DFT results

According to r2SCAN+rVV10, manganese at the aluminum position in ordered Ga0.5Al0.5Sb (P-4m2) (alloy with an ordered atomic arrangement) has a unpaired electrons (charge 0) of 4, a unpaired electrons (charge -1) of 5, a local moment on the Mn atom (charge 0, in its PAW sphere) of 4.13 μB and a local moment on the Mn atom (charge -1, in its PAW sphere) of 4.22 μB.
According to r2SCAN+rVV10, a coherent periodic TiO2/SnO2 multilayer in the anatase structure with (100)-oriented layers (2 and 1 cation planes in turn, stress-free, space group Imma) (remark: not checked against measurements) has a mean bond length of Ti of 1.962 Å, a shortest bond of Ti of 1.889 Å, an effective coordination number of Ti of 5.9, a largest displacement of Ti from its ideal site of 0.07 Å, a mean bond length of Sn of 2.023 Å and a shortest bond of Sn of 1.993 Å.
According to r2SCAN, a C atom (bonded to 5 Ti at 2.02 to 2.09 Å and 1 Al at 2.07 Å; bonded to the added Al; 2.1 Å into the electrode from the electrode's outer plane) at Al on Ti's site (in the electrode's outer plane) in a stack of monoclinic HfO2(001) sandwiched between Ti3AlC(001) electrodes (remark: one small model of the interface; the stack's own moments are left out) has a Bader charge of C (ground state) of -2.53 e.
At the r2SCAN+rVV10 level, the reaction Si-Si + HCl → Si-Cl + H-Si of one molecule with one Si-Si bond in amorphous SiO_x network with stoichiometry x = 1.5 (represented by Si44O66) (at one 2.33 Å bond picked as typical, with the attacked Si bonded to 3 O and 1 Si, and the leaving Si to 1 O and 3 Si at angles of 104°, 108° and 114° to the bond, before the molecule comes) (remark: the glass is a bond-switching model) shows a Bader charge of the attacked Si of 2.25 e and a Bader charge of the leaving Si of 1.04 e.
According to transition-state theory on r2SCAN+rVV10, the reaction Si-N + CH3OH → Si-OCH3 + H-N of one molecule with one Si-N bond in Si2N2O in non-crystalline form (cleavage of one typical 1.75 Å bond between the attacked Si (bonded to 1 O, 3 N) and N (bonded to 3 Si, at 87° and 134° to the cleaved bond)) (remark: not checked against measurements; a learned potential made the glass; other bonds change too; may be several orders of magnitude too high; includes the molecule's move from another atom, where it may react more easily; the attacked bond doesn't fully break; no tunnelling or back reaction) has a log10 of the rate constant in s⁻¹ (once the molecule is beside the bond, 25 °C) of -44.4.
At the HSE06 ΔSCF on r2SCAN+rVV10 geometries level, a P atom (bonded to 3 H, and to Ga of the surface) of intact adsorbed PH3 on clean GaN(10-10) slab (adsorbed at a surface density of 1.01 × 10¹⁴ per cm²) (remark: not checked against measurements) shows a core-level P 2p3/2 binding-energy shift (relative to P bonded to 3 H in gaseous PH3) of -0.16 eV.
According to r2SCAN+rVV10, WF6 adsorbed on bare tetragonal SrTiO3(001), TiO2-ended (coverage 0.83 per nm², reacted: split into WOF5 (with O from the surface, on Ti) and F (on Sr and Ti), 1 W-F bond opened) (remark: not checked against measurements; the real surface's reconstruction is left out; other products may be lower) has a reactive adsorption energy from the gas (negative if exothermic) of -3.05 eV.
According to r2SCAN, Mg on Si's site next to N on O's site in alpha-quartz SiO2 (P3221) (in its lowest form at each charge) (remark: not checked against measurements) has a relaxation volume (charge +2, Fermi level at the valence band top) of 6.2 Å³ and a relaxation volume (charge +2, Fermi level at the conduction band bottom) of 36.0 Å³.
At the PBEsol on HSE06 geometries level, zirconium at the gallium position next to lithium at the gallium position in β-gallium sesquioxide (C2/m) (charge 0, spin 1/2, on the Ga site with 4 O at a mean 1.84 Å and the Ga site with 6 O at a mean 2.00 Å, about C1 symmetry, nucleus: Zr with 6 O at 1.92 to 2.29 Å, part of the defect, 4.48 Å from the atom with the most spin) (remark: the isotropic part lacks core polarization) shows an axial ⁹¹Zr hyperfine coupling b (A∥ = a + 2b) of -0.29 MHz.
According to r2SCAN on HSE06 geometries, a carbon self-interstitial next to a substitutional beryllium dopant in diamond (carbon) (charge -1, spin 1/2, about C1 symmetry, nucleus: C with 4 C at 1.45 to 1.58 Å, 2.15 Å from the atom with the most spin) (remark: this charge is never the stable one) has a net spin on the atom (in its Voronoi cell) of 0.045 electrons.
At the transition-state theory on RPBE with r2SCAN+rVV10's prefactor level, a single Re adatom on Rh(100) (remark: the same calculation in r2SCAN+rVV10 missed its lab check on barriers; the adatom is metastable, as it's lower once it enters or rearranges the surface; the prefactor is assumed, and may be tenfold off) shows a rate per path of exchange with a surface atom (25 °C) of 36000 s⁻¹, a rate per path of exchange with a surface atom (100 °C) of 1.4e+06 s⁻¹, a rate per path of exchange with a surface atom (250 °C) of 9.1e+07 s⁻¹ and a rate per path of exchange with a surface atom (400 °C) of 9.3e+08 s⁻¹.
According to r2SCAN ΔSCF on r2SCAN+rVV10 geometries, a C atom (in C8H25HfN4; bonded to 3 H and N; one of 8 alike) of reacted Hf(NMe2)4 (turned into C8H25HfN4 (with H from the slab, on O)) on 4H-SiC(0001), with one OH on each top Si atom (coverage 1.02 per nm²) (remark: not checked against measurements; an idealized termination; other products may be lower) has a core-level C 1s binding-energy shift (relative to C bonded to 3 H and N in gaseous Hf(NMe2)4, a mean over 8 such atoms) of -0.42 eV, an initial-state part of the C 1s shift (relative to C bonded to 3 H and N in gaseous Hf(NMe2)4, a mean over 8 such atoms) of 0.71 eV and a final-state (screening) part of the C 1s shift (relative to C bonded to 3 H and N in gaseous Hf(NMe2)4, a mean over 8 such atoms) of -1.13 eV.
According to HSE06, iron at the aluminum position in CuAu-I Ga0.5Al0.5As (alloy with an ordered atomic arrangement) (remark: less sure for a partly filled d or f shell; this method missed its lab check) has a transition level above valence band (0/-1) of 0.58 eV and a transition level below conduction band (0/-1) of 1.27 eV.
According to r2SCAN, fluorine at the oxygen position next to aluminum at the zirconium position in ordered Hf0.5Zr0.5O2 (Pc) (chemically ordered alloy, most stable configuration at every charge state) (remark: one charge would lose its carrier to a band; not checked against measurements) has a transition level above valence band (0/-1) of 4.55 eV, a pressure coefficient of the transition level's height above the valence band (0/-1) of 13 meV/GPa and a pressure coefficient of the transition level's depth below the conduction band (0/-1) of 0 meV/GPa.
According to DD-RSH-CAM, palladium at the indium position in ordered In0.5Al0.5P (P-4m2) has an emission width at 300 K (electron capture at charge 0) of 0.25 eV.
According to HSE06, tantalum at the indium position in indium monophosphide (InP) (total magnetic moment 0 μB for q = +2 and 1 μB for q = +1) (remark: such values missed their lab check) has a relaxation energy (charge +2, from the geometry of charge +1) of 0.15 eV, a Huang Rhys factor (charge +2, from the geometry of charge +1) of 6.5, an effective phonon energy (charge +2, along the +2/+1 configuration coordinate) of 21 meV, a relaxation energy (charge +1, from the geometry of charge +2) of 0.15 eV, a Huang Rhys factor (charge +1, from the geometry of charge +2) of 6.4 and an effective phonon energy (charge +1, along the +2/+1 configuration coordinate) of 21 meV.